Relaxed structures from a DFT study of interstitial O at the threading edge (a-type) dislocation in AlN (P63mc)

They can include metastable forms and reference structures, such as a clean host or a free molecule. Learned potentials proposed many of the starting structures, and made any amorphous part.

The defect in the perfect supercell (Al336N336O), relaxed in r2SCAN:
673
Lattice="17.088 -18.8346 0 20.1949 18.8346 0 0 0 9.9566" pbc="T T T"
Al 16.937 -16.921 0.029
Al 23.347 15.143 0.006
Al 1.608 -1.222 0.093
N 17.066 -17.042 1.895
N 15.521 -14.339 1.877
N 18.639 -14.347 1.864
N 21.76 -14.341 1.879
N 10.869 -11.657 1.882
N 13.973 -11.651 1.88
N 17.086 -11.655 1.876
N 20.197 -11.656 1.876
N 23.309 -11.652 1.879
N 9.319 -8.969 1.884
N 12.424 -8.964 1.882
N 15.533 -8.965 1.88
N 18.642 -8.966 1.879
N 21.751 -8.966 1.879
N 24.86 -8.964 1.881
N 7.767 -6.281 1.886
N 10.873 -6.276 1.884
N 13.98 -6.276 1.882
N 17.088 -6.276 1.881
N 20.196 -6.277 1.881
N 23.303 -6.276 1.881
N 26.411 -6.276 1.883
N 29.517 -6.278 1.885
N 6.213 -3.592 1.888
N 9.321 -3.587 1.885
N 12.428 -3.586 1.883
N 15.535 -3.587 1.882
N 18.642 -3.587 1.882
N 21.749 -3.587 1.882
N 24.856 -3.587 1.883
N 27.963 -3.587 1.884
N 31.069 -3.588 1.886
N 1.546 -0.948 1.932
N 4.654 -0.901 1.881
N 7.768 -0.895 1.883
N 10.875 -0.896 1.883
N 13.982 -0.897 1.883
N 17.089 -0.897 1.883
N 20.195 -0.898 1.883
N 23.301 -0.898 1.883
N 26.408 -0.898 1.884
N 29.514 -0.898 1.884
N 32.62 -0.898 1.886
N 35.728 -0.905 1.89
N 3.096 1.794 1.853
N 6.223 1.801 1.88
N 9.327 1.797 1.881
N 12.432 1.795 1.882
N 15.536 1.793 1.883
N 18.642 1.792 1.884
N 21.748 1.791 1.884
N 24.853 1.791 1.884
N 27.958 1.792 1.884
N 31.062 1.794 1.883
N 34.163 1.796 1.878
N 7.777 4.491 1.879
N 10.881 4.487 1.881
N 13.984 4.485 1.883
N 17.089 4.482 1.884
N 20.195 4.481 1.885
N 23.301 4.481 1.885
N 26.406 4.481 1.884
N 29.511 4.484 1.883
N 32.614 4.488 1.881
N 9.327 7.18 1.881
N 12.432 7.177 1.883
N 15.536 7.173 1.885
N 18.642 7.171 1.886
N 21.748 7.169 1.886
N 24.854 7.169 1.886
N 27.96 7.172 1.884
N 10.878 9.868 1.883
N 13.983 9.866 1.885
N 17.088 9.861 1.887
N 20.194 9.857 1.889
N 23.302 9.856 1.889
N 26.41 9.857 1.887
N 18.64 12.548 1.89
N 21.748 12.541 1.893
N 24.859 12.54 1.892
N 15.535 12.554 1.887
N 17.088 15.242 1.89
N 20.192 15.231 1.894
N 23.307 15.217 1.906
Al 20.197 -15.241 2.448
Al 13.972 -15.242 2.469
Al 17.084 -15.226 2.464
Al 12.423 -12.552 2.47
Al 18.642 -12.553 2.46
Al 15.529 -12.545 2.468
Al 21.754 -12.548 2.467
Al 10.873 -9.864 2.472
Al 13.978 -9.858 2.47
Al 17.088 -9.862 2.467
Al 20.196 -9.863 2.467
Al 23.305 -9.86 2.47
Al 26.412 -9.862 2.471
Al 9.322 -7.175 2.474
Al 12.427 -7.171 2.472
Al 15.534 -7.172 2.47
Al 18.642 -7.173 2.469
Al 21.749 -7.173 2.47
Al 24.857 -7.172 2.471
Al 27.963 -7.174 2.473
Al 4.672 -4.503 2.489
Al 7.769 -4.486 2.475
Al 10.874 -4.482 2.473
Al 13.981 -4.482 2.472
Al 17.088 -4.483 2.471
Al 20.195 -4.484 2.471
Al 23.302 -4.484 2.472
Al 26.409 -4.484 2.473
Al 29.515 -4.485 2.475
Al 3.128 -1.82 2.506
Al 6.214 -1.793 2.471
Al 9.321 -1.792 2.472
Al 12.428 -1.793 2.472
Al 15.535 -1.794 2.472
Al 18.641 -1.794 2.472
Al 21.748 -1.795 2.472
Al 24.854 -1.794 2.473
Al 27.961 -1.794 2.474
Al 31.066 -1.795 2.475
Al 34.17 -1.798 2.478
Al 1.553 0.886 2.455
Al 4.661 0.899 2.45
Al 7.772 0.9 2.47
Al 10.878 0.898 2.472
Al 13.983 0.897 2.472
Al 17.089 0.896 2.473
Al 20.194 0.895 2.473
Al 23.3 0.895 2.473
Al 26.406 0.895 2.474
Al 29.51 0.896 2.474
Al 32.612 0.897 2.474
Al 35.706 0.888 2.477
Al 6.222 3.594 2.467
Al 9.327 3.591 2.47
Al 12.431 3.588 2.472
Al 15.536 3.586 2.473
Al 18.641 3.585 2.474
Al 21.747 3.584 2.474
Al 24.853 3.584 2.474
Al 27.959 3.586 2.473
Al 31.063 3.589 2.472
Al 7.773 6.284 2.469
Al 10.878 6.28 2.471
Al 13.983 6.277 2.473
Al 17.088 6.275 2.474
Al 20.194 6.273 2.475
Al 23.301 6.273 2.475
Al 26.408 6.274 2.474
Al 29.514 6.277 2.473
Al 12.429 8.969 2.473
Al 15.534 8.966 2.475
Al 18.64 8.963 2.477
Al 21.748 8.961 2.478
Al 24.856 8.961 2.477
Al 27.964 8.964 2.475
Al 20.193 11.649 2.481
Al 23.304 11.648 2.481
Al 26.415 11.649 2.479
Al 13.981 11.658 2.475
Al 17.085 11.653 2.478
Al 15.532 14.347 2.478
Al 18.636 14.338 2.485
Al 21.747 14.332 2.489
Al 20.173 17.018 2.51
N 20.197 -15.239 4.35
N 13.975 -15.245 4.367
N 17.082 -15.229 4.352
N 12.424 -12.553 4.37
N 18.642 -12.552 4.363
N 15.53 -12.546 4.366
N 21.752 -12.548 4.365
N 10.873 -9.864 4.372
N 13.979 -9.859 4.369
N 17.088 -9.861 4.367
N 20.196 -9.862 4.367
N 23.305 -9.86 4.369
N 26.412 -9.862 4.371
N 9.321 -7.175 4.374
N 12.427 -7.171 4.371
N 15.534 -7.172 4.37
N 18.642 -7.172 4.369
N 21.749 -7.172 4.37
N 24.857 -7.172 4.371
N 27.964 -7.174 4.373
N 4.664 -4.493 4.385
N 7.768 -4.485 4.375
N 10.874 -4.483 4.373
N 13.981 -4.482 4.371
N 17.088 -4.483 4.371
N 20.195 -4.483 4.371
N 23.302 -4.483 4.371
N 26.409 -4.483 4.372
N 29.516 -4.484 4.374
N 3.109 -1.801 4.395
N 6.212 -1.794 4.375
N 9.321 -1.793 4.372
N 12.428 -1.793 4.372
N 15.535 -1.793 4.372
N 18.642 -1.794 4.372
N 21.748 -1.794 4.372
N 24.855 -1.794 4.372
N 27.961 -1.794 4.373
N 31.067 -1.795 4.375
N 34.172 -1.797 4.379
N 1.55 0.899 4.36
N 4.665 0.895 4.353
N 7.773 0.897 4.369
N 10.878 0.898 4.371
N 13.983 0.897 4.372
N 17.089 0.896 4.372
N 20.195 0.895 4.373
N 23.301 0.895 4.373
N 26.406 0.895 4.373
N 29.511 0.895 4.373
N 32.614 0.896 4.373
N 35.709 0.889 4.363
N 6.22 3.592 4.365
N 9.326 3.59 4.369
N 12.431 3.588 4.371
N 15.536 3.586 4.373
N 18.642 3.585 4.373
N 21.748 3.585 4.374
N 24.854 3.585 4.373
N 27.96 3.586 4.373
N 31.065 3.588 4.371
N 7.772 6.283 4.368
N 10.878 6.28 4.371
N 13.983 6.278 4.373
N 17.088 6.276 4.374
N 20.194 6.275 4.375
N 23.301 6.274 4.375
N 26.408 6.275 4.374
N 29.514 6.277 4.372
N 12.429 8.97 4.373
N 15.535 8.967 4.375
N 18.641 8.965 4.376
N 21.748 8.964 4.377
N 24.855 8.964 4.376
N 27.963 8.966 4.374
N 13.982 11.659 4.375
N 17.087 11.656 4.378
N 20.194 11.653 4.38
N 23.302 11.653 4.38
N 26.412 11.653 4.377
N 15.534 14.348 4.377
N 18.64 14.345 4.384
N 21.745 14.343 4.386
N 20.186 17.034 4.399
Al 17.066 -17.027 4.916
Al 21.753 -14.344 4.949
Al 3.119 1.803 4.936
Al 15.526 -14.339 4.952
Al 18.643 -14.347 4.952
Al 10.871 -11.657 4.961
Al 13.976 -11.652 4.957
Al 17.088 -11.655 4.954
Al 20.196 -11.656 4.955
Al 23.306 -11.654 4.957
Al 9.32 -8.969 4.963
Al 12.425 -8.965 4.96
Al 15.534 -8.965 4.958
Al 18.642 -8.966 4.957
Al 21.75 -8.966 4.958
Al 24.858 -8.966 4.959
Al 7.768 -6.279 4.965
Al 10.873 -6.276 4.962
Al 13.981 -6.276 4.96
Al 17.088 -6.276 4.959
Al 20.195 -6.277 4.959
Al 23.303 -6.277 4.96
Al 26.41 -6.277 4.961
Al 29.516 -6.278 4.963
Al 6.216 -3.587 4.968
Al 9.321 -3.586 4.963
Al 12.428 -3.586 4.961
Al 15.535 -3.587 4.96
Al 18.642 -3.587 4.96
Al 21.748 -3.588 4.961
Al 24.855 -3.588 4.961
Al 27.962 -3.588 4.963
Al 31.068 -3.589 4.965
Al 1.551 -0.895 4.97
Al 4.663 -0.892 4.972
Al 7.768 -0.895 4.961
Al 10.875 -0.896 4.961
Al 13.982 -0.897 4.961
Al 17.088 -0.898 4.961
Al 20.195 -0.898 4.961
Al 23.301 -0.898 4.962
Al 26.407 -0.898 4.962
Al 29.513 -0.898 4.963
Al 32.618 -0.897 4.965
Al 35.721 -0.896 4.975
Al 6.218 1.798 4.951
Al 9.324 1.796 4.959
Al 12.43 1.794 4.961
Al 15.536 1.793 4.962
Al 18.641 1.792 4.962
Al 21.747 1.791 4.963
Al 24.853 1.792 4.963
Al 27.958 1.793 4.962
Al 31.062 1.795 4.962
Al 34.165 1.798 4.961
Al 7.772 4.489 4.957
Al 10.878 4.486 4.96
Al 13.983 4.484 4.962
Al 17.088 4.482 4.963
Al 20.194 4.481 4.963
Al 23.301 4.481 4.963
Al 26.406 4.482 4.963
Al 29.512 4.484 4.962
Al 32.617 4.488 4.959
Al 9.324 7.178 4.959
Al 12.43 7.176 4.962
Al 15.535 7.173 4.963
Al 18.641 7.171 4.965
Al 21.748 7.17 4.965
Al 24.855 7.17 4.965
Al 27.961 7.173 4.963
Al 10.876 9.867 4.961
Al 13.982 9.865 4.963
Al 17.088 9.862 4.966
Al 20.194 9.859 4.967
Al 23.302 9.859 4.967
Al 26.41 9.86 4.965
Al 18.64 12.55 4.969
Al 21.748 12.548 4.972
Al 24.858 12.547 4.969
Al 15.534 12.554 4.966
Al 17.086 15.245 4.969
Al 20.194 15.238 4.981
Al 23.304 15.237 4.976
N 17.036 -17.008 6.788
N 15.516 -14.332 6.848
N 21.761 -14.337 6.846
N 3.135 1.812 6.827
N 6.227 1.801 6.848
N 18.64 -14.349 6.855
N 10.869 -11.656 6.86
N 17.086 -11.654 6.854
N 20.197 -11.655 6.855
N 23.31 -11.651 6.855
N 13.972 -11.649 6.856
N 9.318 -8.968 6.862
N 12.423 -8.963 6.859
N 15.533 -8.965 6.858
N 18.642 -8.965 6.857
N 21.75 -8.965 6.857
N 24.86 -8.964 6.859
N 7.767 -6.28 6.864
N 10.873 -6.276 6.861
N 13.98 -6.276 6.86
N 17.088 -6.276 6.859
N 20.196 -6.276 6.859
N 23.303 -6.276 6.86
N 26.411 -6.276 6.861
N 29.518 -6.277 6.863
N 6.214 -3.589 6.867
N 9.32 -3.587 6.862
N 12.428 -3.586 6.861
N 15.535 -3.587 6.86
N 18.642 -3.587 6.86
N 21.749 -3.587 6.86
N 24.856 -3.587 6.861
N 27.963 -3.587 6.862
N 31.07 -3.588 6.864
N 1.547 -0.866 6.877
N 4.658 -0.894 6.875
N 7.768 -0.895 6.861
N 10.875 -0.896 6.861
N 13.982 -0.897 6.861
N 17.089 -0.897 6.861
N 20.195 -0.898 6.861
N 23.301 -0.898 6.862
N 26.408 -0.898 6.862
N 29.514 -0.898 6.863
N 32.621 -0.898 6.865
N 35.727 -0.893 6.877
N 9.328 1.797 6.858
N 12.432 1.795 6.86
N 15.537 1.793 6.861
N 18.642 1.792 6.862
N 21.748 1.792 6.862
N 24.853 1.792 6.862
N 27.958 1.793 6.862
N 31.061 1.795 6.861
N 34.16 1.8 6.861
N 7.778 4.492 6.856
N 10.881 4.488 6.859
N 13.985 4.485 6.861
N 17.089 4.483 6.862
N 20.195 4.481 6.863
N 23.3 4.481 6.863
N 26.406 4.482 6.862
N 29.51 4.484 6.861
N 32.612 4.49 6.858
N 9.327 7.18 6.859
N 12.432 7.177 6.861
N 15.537 7.174 6.863
N 18.642 7.171 6.864
N 21.748 7.17 6.864
N 24.854 7.17 6.864
N 27.96 7.172 6.862
N 10.878 9.868 6.861
N 13.983 9.866 6.863
N 17.089 9.863 6.865
N 20.195 9.859 6.867
N 23.301 9.858 6.867
N 26.409 9.859 6.864
N 21.748 12.548 6.871
N 24.856 12.545 6.866
N 15.536 12.556 6.866
N 18.642 12.552 6.868
N 17.088 15.247 6.869
N 20.198 15.247 6.88
N 23.301 15.238 6.869
Al 13.972 -15.238 7.444
Al 17.07 -15.23 7.433
Al 20.209 -15.231 7.448
Al 12.423 -12.55 7.448
Al 18.642 -12.551 7.444
Al 15.527 -12.541 7.442
Al 21.756 -12.547 7.443
Al 10.872 -9.863 7.45
Al 13.977 -9.857 7.447
Al 17.088 -9.861 7.446
Al 20.196 -9.862 7.446
Al 23.306 -9.86 7.447
Al 26.412 -9.862 7.449
Al 12.426 -7.171 7.45
Al 15.534 -7.171 7.448
Al 18.642 -7.173 7.448
Al 21.749 -7.173 7.448
Al 24.857 -7.172 7.449
Al 13.981 -4.482 7.45
Al 17.088 -4.483 7.449
Al 20.195 -4.484 7.449
Al 23.302 -4.484 7.45
Al 15.535 -1.794 7.45
Al 7.774 0.901 7.447
Al 10.878 0.898 7.449
Al 32.612 0.898 7.449
Al 35.721 0.912 7.439
Al 1.532 0.982 7.354
Al 6.223 3.595 7.442
Al 9.327 3.591 7.447
Al 12.431 3.588 7.45
Al 31.063 3.589 7.449
Al 7.773 6.284 7.446
Al 10.878 6.28 7.449
Al 9.321 -7.175 7.452
Al 27.963 -7.174 7.451
Al 4.665 -4.495 7.455
Al 7.769 -4.485 7.455
Al 10.874 -4.482 7.451
Al 26.409 -4.484 7.451
Al 29.515 -4.485 7.452
Al 3.106 -1.797 7.473
Al 6.216 -1.793 7.458
Al 9.322 -1.792 7.451
Al 12.428 -1.793 7.45
Al 18.641 -1.794 7.45
Al 21.748 -1.795 7.451
Al 24.854 -1.794 7.451
Al 27.961 -1.794 7.452
Al 31.067 -1.795 7.453
Al 34.174 -1.793 7.459
Al 4.675 0.907 7.451
Al 13.983 0.897 7.45
Al 17.089 0.896 7.451
Al 20.194 0.895 7.451
Al 23.3 0.895 7.451
Al 26.406 0.895 7.452
Al 29.51 0.896 7.451
Al 15.536 3.586 7.451
Al 18.641 3.585 7.452
Al 21.747 3.584 7.452
Al 24.853 3.585 7.452
Al 27.959 3.586 7.451
Al 13.983 6.277 7.451
Al 17.088 6.275 7.452
Al 20.194 6.274 7.453
Al 23.301 6.274 7.453
Al 26.408 6.275 7.452
Al 29.513 6.278 7.451
Al 12.429 8.97 7.451
Al 15.535 8.966 7.453
Al 18.641 8.964 7.455
Al 21.748 8.962 7.455
Al 24.856 8.963 7.454
Al 27.963 8.965 7.452
Al 13.981 11.659 7.453
Al 17.087 11.655 7.455
Al 20.194 11.652 7.457
Al 23.304 11.65 7.457
Al 26.412 11.652 7.454
Al 15.533 14.349 7.455
Al 18.639 14.345 7.456
Al 21.752 14.341 7.463
Al 20.201 17.05 7.455
N 18.502 -17.326 9.155
N 13.965 -15.238 9.347
N 17.035 -15.166 9.335
N 20.253 -15.172 9.342
N 12.421 -12.55 9.348
N 15.517 -12.521 9.342
N 18.642 -12.541 9.342
N 21.767 -12.525 9.343
N 10.873 -9.863 9.35
N 13.975 -9.851 9.347
N 17.087 -9.856 9.346
N 20.197 -9.857 9.345
N 23.309 -9.852 9.346
N 26.414 -9.86 9.349
N 12.426 -7.169 9.349
N 15.534 -7.17 9.348
N 18.642 -7.17 9.347
N 21.75 -7.17 9.348
N 24.858 -7.169 9.349
N 13.982 -4.482 9.349
N 17.088 -4.482 9.349
N 20.195 -4.482 9.349
N 23.302 -4.482 9.35
N 12.43 -1.793 9.35
N 15.536 -1.793 9.35
N 18.642 -1.794 9.35
N 4.728 0.922 9.343
N 7.793 0.9 9.347
N 10.885 0.897 9.349
N 13.985 0.897 9.35
N 32.603 0.894 9.349
N 6.239 3.606 9.343
N 9.334 3.592 9.347
N 12.434 3.588 9.349
N 31.061 3.587 9.349
N 7.778 6.29 9.347
N 10.88 6.282 9.349
N 9.323 -7.177 9.352
N 27.964 -7.172 9.351
N 4.696 -4.541 9.354
N 7.775 -4.489 9.354
N 10.876 -4.483 9.351
N 26.409 -4.482 9.351
N 29.515 -4.484 9.352
N 3.183 -1.951 9.369
N 6.225 -1.799 9.355
N 9.326 -1.794 9.351
N 21.748 -1.794 9.35
N 24.855 -1.794 9.351
N 27.961 -1.794 9.351
N 31.068 -1.796 9.353
N 34.178 -1.796 9.359
O 2.21 0.272 9.404
N 17.089 0.896 9.35
N 20.195 0.895 9.351
N 23.3 0.895 9.351
N 26.405 0.895 9.351
N 29.508 0.895 9.351
N 35.695 0.901 9.35
N 15.537 3.586 9.351
N 18.642 3.585 9.351
N 21.747 3.584 9.352
N 24.853 3.584 9.352
N 27.958 3.585 9.351
N 13.983 6.278 9.351
N 17.088 6.275 9.352
N 20.194 6.274 9.353
N 23.301 6.273 9.353
N 26.408 6.274 9.352
N 29.514 6.276 9.35
N 12.43 8.97 9.351
N 15.534 8.966 9.353
N 18.639 8.962 9.354
N 21.747 8.961 9.355
N 24.857 8.96 9.354
N 27.966 8.961 9.352
N 20.19 11.646 9.357
N 23.305 11.643 9.359
N 26.422 11.638 9.353
N 13.981 11.659 9.353
N 17.084 11.652 9.355
N 15.533 14.348 9.355
N 18.629 14.332 9.356
N 21.748 14.321 9.368
N 20.193 17.01 9.365
Al 15.498 -14.299 9.933
Al 18.649 -14.344 9.917
Al 21.785 -14.313 9.935
Al 10.869 -11.656 9.939
Al 20.2 -11.652 9.931
Al 13.968 -11.639 9.937
Al 17.087 -11.65 9.932
Al 23.315 -11.642 9.936
Al 9.32 -8.969 9.941
Al 12.423 -8.961 9.939
Al 15.533 -8.963 9.936
Al 18.643 -8.964 9.935
Al 21.751 -8.964 9.936
Al 24.861 -8.961 9.938
Al 7.771 -6.283 9.942
Al 10.874 -6.275 9.94
Al 13.981 -6.275 9.938
Al 17.088 -6.276 9.937
Al 20.196 -6.276 9.937
Al 23.303 -6.276 9.938
Al 26.411 -6.276 9.94
Al 29.516 -6.278 9.941
Al 6.221 -3.594 9.943
Al 9.324 -3.586 9.941
Al 12.429 -3.586 9.939
Al 15.535 -3.586 9.939
Al 18.642 -3.587 9.939
Al 21.748 -3.587 9.939
Al 24.855 -3.587 9.94
Al 27.962 -3.588 9.941
Al 31.067 -3.589 9.943
Al 4.664 -0.895 9.932
Al 7.773 -0.893 9.938
Al 10.878 -0.895 9.939
Al 13.983 -0.897 9.939
Al 17.089 -0.897 9.939
Al 20.195 -0.898 9.94
Al 23.301 -0.898 9.94
Al 26.407 -0.898 9.941
Al 29.513 -0.898 9.941
Al 32.619 -0.899 9.942
Al 35.731 -0.896 9.949
Al 3.154 1.85 9.905
Al 6.25 1.811 9.934
Al 9.336 1.798 9.938
Al 12.434 1.795 9.939
Al 15.537 1.793 9.94
Al 18.642 1.792 9.94
Al 21.747 1.791 9.941
Al 24.853 1.791 9.941
Al 27.956 1.792 9.941
Al 31.056 1.794 9.94
Al 34.14 1.801 9.935
Al 7.785 4.496 9.935
Al 10.883 4.488 9.938
Al 13.985 4.484 9.94
Al 17.089 4.482 9.941
Al 20.194 4.48 9.942
Al 23.3 4.48 9.942
Al 26.406 4.481 9.941
Al 29.509 4.484 9.94
Al 32.608 4.492 9.938
Al 9.329 7.182 9.938
Al 12.432 7.177 9.94
Al 15.535 7.173 9.941
Al 18.641 7.169 9.943
Al 21.747 7.168 9.943
Al 24.855 7.168 9.943
Al 27.961 7.17 9.941
Al 10.878 9.869 9.94
Al 13.982 9.865 9.942
Al 17.086 9.859 9.944
Al 20.193 9.854 9.946
Al 23.302 9.851 9.946
Al 26.414 9.851 9.944
Al 18.636 12.54 9.947
Al 24.872 12.519 9.948
Al 15.533 12.553 9.944
Al 17.083 15.243 9.947
Al 20.178 15.2 9.95
Al 21.746 12.529 9.951
